{"compound": "copper nickel iron sulfide (CuNiFeS4)", "space_group": "Imma", "method": "r2SCAN+rVV10", "largest atomic moment [μB]": 1.25, "magnetisation [T]": 0.10, "size of the spin polarisation at Fermi level [%]": 77, "lead of parallel spins over the best other order [meV per magnetic atom]": 26.9}
{"compound": "GeTcO4", "space_group": "I4_1md", "method": "HSE06 hybrid DFT", "calculated band gap [eV]": 1.92}
{"compound": "Ba4Sc2Cr4HfV2As2O8", "space_group": "P4/mmm", "method": "r2SCAN meta-GGA", "density [g/cm³]": 6.17, "energy above competing phases [meV/atom]": 62, "cohesive energy [eV/atom]": 5.52, "states at Fermi level [per eV per atom]": 0.22}
{"compound": "TiGeO3", "space_group": "R-3", "method": "r2SCAN meta-GGA", "net moment [μB per atom]": 0.00}
{"compound": "TiTaCr intermetallic", "space_group": "Imma", "method": "r2SCAN meta-GGA", "largest atomic moment [μB]": 1.55, "magnetisation [T]": 0.00, "size of the spin polarisation at Fermi level [%]": 0.00, "lead of parallel spins over the best other order [meV per magnetic atom]": -40.1}
{"compound": "Nd2PdPb intermetallic", "space_group": "I4/mmm", "method": "r2SCAN meta-GGA", "volume [Å³ per atom]": 27.5}
{"compound": "cubic lithium iodide", "method": "the relaxation of a second structure type (r2SCAN+rVV10)", "calculated functional's gap in the zinc-blende form [eV]": 4.96}
{"compound": "RuIr11", "space_group": "Cmmm", "method": "r2SCAN meta-GGA", "density [g/cm³]": 21.68, "energy above competing phases [meV/atom]": 6, "cohesive energy [eV/atom]": 7.07, "states at Fermi level [per eV per atom]": 0.77}
{"compound": "sodium silver fluoride (NaAgF2)", "space_group": "R-3m", "system": "(01-12) facet", "method": "r2SCAN meta-GGA", "surface energy [J/m²]": 0.55}
{"compound": "tetragonal barium acetylide", "method": "r2SCAN+rVV10", "density [g/cm³]": 3.92, "energy above competing phases [meV/atom]": 66, "cohesive energy [eV/atom]": 5.96, "experimental value": "density = 3.9 g/cm³ (X-ray density)"}
{"compound": "strontium calcium gold arsenide (SrCaAu2As2)", "space_group": "P-62m", "method": "r2SCAN+rVV10", "volume [Å³ per atom]": 21.8}
{"compound": "platinum chromium titanium oxide (Pt2CrTiO6)", "space_group": "Cmmm", "method": "r2SCAN+U", "density [g/cm³]": 8.64, "energy above competing phases [meV/atom]": 214, "states at Fermi level [per eV per atom]": 0.35}
{"compound": "Ti2GeWN6", "space_group": "P2_1/m", "method": "r2SCAN meta-GGA", "net moment [μB per atom]": 0.00}
{"compound": "silver vanadium sulfide (Ag3VS4)", "space_group": "P-43m", "method": "r2SCAN meta-GGA", "density [g/cm³]": 3.89, "energy above competing phases [meV/atom]": 30}
{"compound": "MoO(OH)", "space_group": "Pmn2_1", "method": "r2SCAN+U", "density [g/cm³]": 5.66, "energy above competing phases [meV/atom]": -48}
{"compound": "yttrium cobalt silicide (Y4CoSi2)", "space_group": "C2/m", "method": "r2SCAN meta-GGA", "net moment [μB per atom]": 0.00}
{"compound": "Zn2SnSb2Te", "space_group": "P3m1", "method": "r2SCAN with spin-orbit coupling", "inversion energy by r2SCAN (negative if inverted) [eV]": -0.15}
{"compound": "GeO2", "space_group": "Fd-3m", "method": "DD-RSH-CAM with spin-orbit coupling", "calculated excess of the least direct gap over the band gap by DD-RSH-CAM [eV]": 0.19}
{"compound": "Ag2OF2", "space_group": "I-4m2", "method": "r2SCAN meta-GGA", "density [g/cm³]": 6.26, "energy above competing phases [meV/atom]": 175, "cohesive energy [eV/atom]": 2.83}
{"compound": "AgPtAuO2", "space_group": "P2/m", "method": "r2SCAN meta-GGA", "net moment [μB per atom]": 0.00}
{"compound": "BiGeRuO7", "space_group": "Cc", "method": "r2SCAN+rVV10", "net moment [μB per atom]": 0.00}
{"compound": "La2NiO4", "space_group": "I4/mmm", "method": "r2SCAN meta-GGA", "density [g/cm³]": 7.09, "energy above competing phases [meV/atom]": -1, "cohesive energy [eV/atom]": 6.38, "experimental value": "La2NiO4 (Fmmm): density = 7.02 g/cm³ (powder, 298 K, from literature cell parameters, X-ray density)"}
{"compound": "copper zinc oxide (Cu2Zn3O4)", "space_group": "Pmc2_1", "method": "r2SCAN meta-GGA", "energy of formation [eV per atom]": -1.16}
{"compound": "CaIn2", "space_group": "Fd-3m", "method": "the RPA on formation and cohesion (on r2SCAN's orbitals)", "cohesive energy by the RPA [eV per atom]": 2.51}